Computed values

We ran ωB97M-V/SMD//B3LYP-D4 on the aqueous cleavage of the Sn-O bond of Sn(OH)3-OZn(OH)(H2O)2 (a cluster model of an oxide of In, Ga, Zn or Sn, such as IGZO or ITO) by H2O2 (keeping its O-O bond) (3 extra explicit H2O, [etchant] = 1 M, incoming ligand coordinates to the metal first) (remark: this method missed its lab check; includes the metal's uptake of water; the metal may hold too few waters; forms with a further bridge, which can be much lower, were left out) and found that its ΔE_elec of the product complex vs. separated reactants is -137.3 kJ mol⁻¹.
When a single O adatom on Ir(110) is calculated with transition-state theory on RPBE with PBEsol's prefactor (remark: the same calculation in r2SCAN+rVV10 missed its lab check on barriers), the single-path hopping rate in the most favorable direction at 25 °C is 56 s⁻¹, the single-path hopping rate in the most favorable direction at 100 °C is 11000 s⁻¹, the single-path hopping rate in the most favorable direction at 250 °C is 4.8e+06 s⁻¹ and the single-path hopping rate in the most favorable direction at 400 °C is 1.4e+08 s⁻¹.
When gaseous SiClBr3 (name: tribromochlorosilane) is calculated with binary-encounter-Bethe (BEB) theory on G0W0 levels//ωB97X-D3(BJ) (remark: not checked against measurements), the electron energy E_max at peak ionization cross section is 63 eV.
When an ordered monolayer of the carboxylic acid C7H6O2 (R-COOH → RCOO* + H*, R = phenyl, H* on a surface anion) on clean hexagonal La2O3(0001) (3.74 molecules/nm², 2 per cell) is calculated with r²SCAN+rVV10 on rev-vdW-DF2 geometries (remark: this kind of calculation missed its lab check; such changes were mostly too negative; includes a rearrangement of the surface), the coating-induced work function change Δφ from the vacuum level shift under flat-band conditions is -1.24 eV.
When the band of the O-H stretch of hydrogen-bonded OH bonded to Si (the lower in wavenumber of 2 such; one mode per cell) at the reacting site before the step O-H* + Si(nPr)(OMe)3 → O-Si(OMe)3* + C3H8 on a-SiO2 surface at a coverage of 4.1 OH/nm² (cell area 1.5 nm²) is calculated with DFT-PBEsol (remark: such values missed their lab check in r2SCAN+rVV10; one small patch, and a learned potential made the glass), the harmonic vibrational frequency is 3166 cm^-1.
When the band of the Ge-H stretch of GeH bonded to two Ge (one mode per cell) at the reacting site after the step H* + H* → H2(g) (with both atoms from the first of two neighbouring top atoms that aren't dimerised (GeH-H and GeH-H); each site atom also has an outer H) on H-terminated Ge(001)-(2×1) (cell area 2.6 nm²) is calculated with r²SCAN+rVV10 (remark: not checked against measurements; the product may have lower forms), the infrared intensity per cell for polarization perpendicular to the surface is 24 km/mol.
We ran rev-vdW-DF2 on Ni(CH2CHCH2)2 adsorbed on the (010) surface of NiSi with mixed Ni/Si termination (lattice parameters b < a < c) (remark: this method missed its lab check on binding energies; some starts fell apart, so it may be short-lived) and found that its adsorption Gibbs free energy ΔG_ads(T, p) at T = 200 °C and p = 10 Pa, harmonic approximation is -1.96 eV, its adsorption Gibbs free energy ΔG_ads(T, p) at T = 300 °C and p = 10 Pa, harmonic approximation is -1.65 eV and its adsorption Gibbs free energy ΔG_ads(T, p) at T = 400 °C and p = 10 Pa, harmonic approximation is -1.35 eV.
We ran r²SCAN ΔSCF on zinc-site tin in cubic ZnSe (charge 0, atom: Zn with 4 Se at 2.44 to 2.46 Å, 4.1 Å from the defect) (remark: such values missed their lab check, which had only other elements) and found that its binding-energy shift of the Zn 2p photoemission peak from its position in the defect-free material is 0.00 eV, its initial-state contribution to the Zn 2p core-level shift relative to the perfect crystal is 0.03 eV and its final-state relaxation contribution to the Zn 2p BE shift from the perfect-lattice value is -0.03 eV.
We ran DFT-r2SCAN on a complex of an interstitial hydrogen atom and oxygen-site fluorine in ordered Hf0.5Zr0.5O2 (Pc, monoclinic) (on the O sublattice with 1 Hf and 2 Zr neighbours, average bond length 2.11 Å, total magnetization 1 μB for q = +1 and 0 μB for q = 0, in a metastable structure at q = +1) (remark: one charge is never the lowest (negative U); such energies were too low in their lab check) and found that its vertical PL energy, conduction band electron captured by the defect at q = +1 is 1.44 eV.
We ran ωB97X-D3(BJ) on the MoOF4·(CH3)3CNH2 reactant complex preceding gas-phase protolysis to MoO((CH3)3CNH)F3 + HF (singlet spin state) and found that its entropy relative to the separated reactants at 298 K and 1 bar is -172.9 J/(mol K) and its sum of Hirshfeld charges on the atoms of the first reactant is -0.19 e.
We ran transition-state theory with Eckart tunneling on PW6B95-D3(BJ)//ωB97X-D3(BJ) on the gas-phase addition Mo((CH3)3CN)2Cl2 + SiH4 → MoH(SiH3NC(CH3)3)((CH3)3CN)Cl2 (remark: not checked against measurements; may be far slower at low pressure) and found that its log₁₀ of the second-order rate constant (cm³ molecule⁻¹ s⁻¹) in the infinite-pressure limit at 100 °C is -24.8, its log₁₀ of the second-order rate constant (cm³ molecule⁻¹ s⁻¹) in the infinite-pressure limit at 200 °C is -22.6, its log₁₀ of the second-order rate constant (cm³ molecule⁻¹ s⁻¹) in the infinite-pressure limit at 300 °C is -21.1 and its log₁₀ of the second-order rate constant (cm³ molecule⁻¹ s⁻¹) in the infinite-pressure limit at 400 °C is -20.0.
When HCO on the (0001) surface of ruthenium precovered with 5.9 CH3 species per nm² (surface cell area 1.02 nm²) is calculated with optB88-vdW//rev-vdW-DF2 (remark: the same calculation in rev-vdW-DF2 missed its lab check on clean surfaces; an adsorbed state may be short-lived), the formation energy referenced to gas-phase CH4, H2O and H2 is 1.00 eV and the change in E_ads with respect to the pristine surface (positive = less strongly bound) is -0.13 eV.
We ran r²SCAN+rVV10 on the reaction O(surface) + Cl2(g) → 2 Cl(surface) + 1/2 O2(g) on initially bare α-Al2O3(1-102), after replacing 6.6 O per nm² by 2 Cl each (1.22 nm² cell) (remark: not checked against measurements; a rebuilt layer, which a real surface needn't reach) and found that its mean energy of reaction for building up this coverage from zero is -0.08 eV.
When a C atom (in C5HF6O2; bonded to H and 2 C) of reacted hexafluoroacetylacetone (enol) (split into C5HF6O2 (on Hf and O) and H (on O)) on clean (001)-oriented monoclinic HfO2 surface (coverage 0.95 × 10¹⁴ cm⁻²) is calculated with HSE06 ΔSCF on r²SCAN+rVV10 geometries (remark: not checked against measurements; the surface is metastable, as it has a lower form; other products may be lower), the C 1s CLS (ref. C bonded to H and 2 C in Hhfac gas) is -2.29 eV.
When the transition state in the aqueous oxidation of the Ge-Si bond of GeH2(SiH3)-SiH3 (a cluster model of SiGe) by H2O2 with H3O⁺ (3 further explicit waters, etchant at 1 mol/L, its parts already together, one-step oxidation; at this point: Ge-O forms, Si-O forms, Ge-Si breaks, O-O breaks and 2 H transfers) is calculated with ωB97M-V/SMD//B3LYP-D4, the Ge(central)–Si(leaving) Wiberg index is 0.81, the IAO-derived charge of the germanium center is 0.02 e and the Wiberg bond index (WBI) for the incipient Ge–O bond is 0.12.
We ran rev-vdW-DF2//r²SCAN+rVV10 on the reaction Br(g) → Br(surface) on Si(111) slab with Br surface coverage of 2.6 atoms per square nanometre, built from the bare (2×2) surface with adatoms and rest atoms (1.53 nm² surface cell) (remark: r2SCAN+rVV10 missed its lab check on metals) and found that its mean energy of reaction for building up this coverage from zero is -3.46 eV.
We ran DFT-r2SCAN on an O atom (bonded to 1 Ga and 2 Zn; 3.73 Å from the defect) at an O vacancy (charge +2; the missing O was bonded to 1 Ga and 2 Zn; nearest metals Ga at 1.9 Å, Zn at 2.6 Å, Zn at 3.0 Å, Ga at 3.0 Å and Zn at 3.6 Å) in amorphous gallium zinc oxide with an atomic Ga:Zn ratio of 1:2 (remark: not checked against measurements; a learned potential made the glass; without the cell's charged background, about 0.2 eV higher per unit of positive charge; with the core hole its sign may differ) and found that its initial-state O 1s core-level binding energy shift relative to the O average in the defect-free film is -0.27 eV and its initial-state O 1s core-level shift (CLS) from the same atom's binding energy in the pristine structure is -0.23 eV.
We ran r²SCAN+rVV10 on one triplet O2 molecule in Y2Si2O7 (amorphous) (at rest in the lowest-energy site of one cell, centered 2.36 Å from the nearest atom of the pristine glass, shortest contact O–Y 2.55 Å) (remark: a learned potential made the glass; the search can miss sites where the gas takes an electron or reacts) and found that its highest harmonic normal-mode frequency of the gas species with the glass network fixed is 1570 cm^-1, its 2nd highest harmonic vibrational wavenumber of the guest in the rigid glass is 230 cm^-1, its 3rd highest harmonic frequency of the guest (host atoms fixed) is 210 cm^-1, its ω_harm of the guest (4th highest mode, fixed host) is 160 cm^-1, its ω_harm of the guest (5th highest mode, fixed host) is 130 cm^-1 and its ω_harm of the guest (6th highest mode, fixed host) is 110 cm^-1.
When a complex of magnesium-site lithium and magnesium-site gallium in periclase (MgO) (charge -1, spin 1/2, about C2v symmetry, nucleus: Mg with 6 O at 2.07 to 2.14 Å, 4.09 Å from the atom with the most spin, mean of 2 alike) is calculated with r²SCAN on HSE06 geometries (remark: this charge is never the stable one; the isotropic part lacks core polarization), the isotropic part of the ²⁵Mg hyperfine tensor is -6.62 MHz and the b(²⁵Mg) = (A∥ − a)/2 is -0.30 MHz.
When BAs (F-43m) with Si on 6.25% of the As sites (2.3×10²¹ cm⁻³) (periodic array of neutral dopants, at the undoped r2SCAN lattice, no spin-orbit coupling) is calculated with LAK on r²SCAN geometries (remark: not checked against measurements), the root-mean-square matrix element for hole scattering by dopants, multiplied by the cell volume, at wavevector transfer 0.93 Å⁻¹ and 0.52 eV from the band edge is 59 eV Å³.
We ran r²SCAN+rVV10 on the reaction Se (adatom) + Si (top layer) → Se (top layer) + Si (adatom) (an adatom's exchange into the top layer) on Si0.5Ge0.5 (001) 2x1, clean, fully strained to Si, in-plane strain −2.0% (2.36 nm² surface cell) (remark: one random arrangement of the alloy) and found that its ZPE correction to the barrier is -0.04 eV and its zero-point vibrational contribution to the energy of reaction is -0.02 eV.
We ran DFT-HSE06 on an interstitial vanadium atom in zinc-blende Si0.5Ge0.5 (an ordered alloy, charge 0, spin 1/2, about C3v symmetry, nucleus: Si with 4 Ge at 2.39 to 2.40 Å, 4.6 Å from the atom with the most spin, mean of 6 alike) (remark: the ground state is unsure) and found that its net spin within the atom's Voronoi cell is -0.006 electrons, its atomic s spin population ρs (PAW sphere) is -0.002 electrons and its l = 1 component of the spin population in the atom's PAW sphere is -0.002 electrons.
We ran HSE06 on r²SCAN geometries on an O atom (bonded to 3 In and 1 Ga at 1.85 to 2.26 Å) in amorphous In-Ga oxide (In:Ga = 1:5) (defect-free, quenched sample 3) (remark: such values missed their lab check; a learned potential made the glass) and found that its NQCC C_Q for ¹⁷O is -1.80 MHz.
We ran BEEF-vdW on rev-vdW-DF2 geometries on an ordered monolayer of the carboxylic acid C12H25NO2 (R-COOH → RCOO* + H*, R = 11-aminoundecyl, H* on a surface anion) on bare wurtzite ZnO(10-10) (3.98 molecules per nm², 2 per cell) (remark: not checked against measurements) and found that its ΔE_rxn per molecule (vs uncoated surface + gas, negative if favourable) is -2.42 eV.